First-principles data

* CuAl2 in I4/mcm, free-standing 0.99 nm thick (110) film, 9 atomic layers, both faces Al-terminated and cut 1.35 Å above the next Al layer, 300 K, current along [001]: PBEsol on rescaled r²SCAN geometries (remark: not checked against measurements) ballistic conductance per width (Fermi level shifted by -0.2 eV) 13.0 G₀/nm, ballistic conductance per width (Fermi level shifted by -0.1 eV) 11.9 G₀/nm, ballistic conductance per width (Fermi level shifted by +0.1 eV) 11.7 G₀/nm, ballistic conductance per width (Fermi level shifted by +0.2 eV) 10.5 G₀/nm
* Cu in Fm-3m, (100) cleavage through a layer of substitutional Sn on Cu sites, 3.92 Sn atoms/nm² (1 per 4 primitive surface cells), charge-neutral supercell, cleaved between atomic layers 1.79 Å apart: r²SCAN+rVV10 on r²SCAN geometries (remark: not checked against measurements) change in the rigid work of separation per Sn atom (from the pure crystal's) -1.16 eV, peak traction (in rigid separation, estimated at r2SCAN's peak opening) 20.9 GPa, relative change in the peak traction (from the pure crystal's, estimated at r2SCAN's peak opening) -17.3 %
* an adlayer of N(CH3)2 on Si-terminated C54-TiSi2(111), 1.36 nm² cell: r²SCAN+rVV10//rev-vdW-DF2 (remark: not checked against measurements; the surface itself rearranges; may be far too high, as forms that rebuild the surface were set aside) mean formation energy per adsorbate (6.6 per nm², against CH4(g), NH3(g) and H2(g)) 1.98 eV, mean formation energy per adsorbate (7.3 per nm², against CH4(g), NH3(g) and H2(g)) 2.20 eV, mean formation energy per adsorbate (8.1 per nm², against CH4(g), NH3(g) and H2(g)) 2.56 eV, mean formation energy per adsorbate (8.8 per nm², against CH4(g), NH3(g) and H2(g)) 3.15 eV
* amorphous SiO2 with 4.1 OH per nm², (dimethylamino)dimethyl(3,3,3-trifluoropropyl)silane adsorbed, 1.45 nm² cell: r²SCAN+rVV10 (remark: not checked against measurements; one patch of a glass that a learned potential made; the slab has a lower form) molecular adsorption energy (negative if bound) -1.16 eV
* the gas-phase dissociative electron attachment e⁻ + AlH(NH3) → Al(NH3) + H⁻: CCSD(T)//ωB97X-D3(BJ) (remark: not checked against measurements; a structure keeps a stray imaginary mode) thermochemical threshold energy at 0 K 2.37 eV
* clean Si-terminated IrSi(001) surface (MnP-type structure), terminated with the top layer 0.79 Å above the next ((Si)) layer, (1×1) surface cell: PBEsol + SOC + Boltzmann transport (remark: the same calculation in r2SCAN missed its lab check on pure metals) diffuseness 1 - p of electron scattering (share of drift momentum lost, 0 if specular) 0.419, added resistivity times thickness per surface of a thick film (averaged over current directions) 31.11 μΩ cm nm, added resistivity times thickness per surface of a thick film (current along [010]) 0.27 μΩ cm nm, added resistivity times thickness per surface of a thick film (current along [100]) 61.98 μΩ cm nm, diffuseness 1 - p of electron scattering (share of drift momentum lost, 0 if specular) (before relaxation) 0.447, added resistivity times thickness per surface of a thick film (if it were fully diffuse) 74.23 μΩ cm nm
* an isolated pair of neutral In and Te atoms, lowest electronic state found, head-on collision, by centre-of-mass energy: scalar-relativistic LDA (remark: not checked against measurements) distance of closest approach (at 1 eV) 1.966 Å, distance of closest approach (at 3 eV) 1.890 Å, distance of closest approach (at 10 eV) 1.727 Å, distance of closest approach (at 30 eV) 1.507 Å, distance of closest approach (at 100 eV) 1.234 Å, distance of closest approach (at 300 eV) 0.992 Å
* bare (110) face of tungsten, tetrakis(dimethylamido)hafnium adsorbed on a full inhibitor layer of CF3COOH (bound by CF3COOH → C2OF3* + O* + ½ H2; 3.4 per nm²), 10 Pa gas pressure, 1.48 nm² cell: transition-state theory on r²SCAN+rVV10 (remark: not checked against measurements; the adsorbed precursor is ionized, so this holds only at about one per cell; with estimated vibrations) log10 of the equilibrium fractional coverage by the intact molecule, ignoring reactions (250 °C) -3.5
* added Co atom in a-SiN:H (H content 20 at.%), 0 charge state, average over supercells: PBEsol on r²SCAN geometries (remark: not checked against measurements; the glass is a bond-switching model; an electronic state is unsure) barrier to migrate 10 Å from its lowest site 2.27 eV
* perovskite CaTiO3 with 3 Ca replaced by Y and 3 Ti by Al in a supercell of 8 formula units, SQS, no configurational averaging, zero stress, space group: P1: HSE06 on r²SCAN+rVV10 geometries (remark: not checked against measurements) calculated band gap 3.97 eV
* gaseous AuCl3⁺, doublet, rearranged, cation of: gold trichloride: ωB97X-D3(BJ) harmonic wavenumber (mode 1 of 6 in ascending order) 61 cm-1, harmonic wavenumber (mode 2 of 6 in ascending order) 65 cm-1, harmonic wavenumber (mode 3 of 6 in ascending order) 127 cm-1, harmonic wavenumber (mode 4 of 6 in ascending order) 274 cm-1, harmonic wavenumber (mode 5 of 6 in ascending order) 356 cm-1, harmonic wavenumber (mode 6 of 6 in ascending order) 564 cm-1
* CaF2 in Fm-3m, B_i: DD-RSH-CAM (remark: a lower state may be missing; a further charge may be stable; this method missed its lab check) highest stable charge 3 e, lowest stable charge -3 e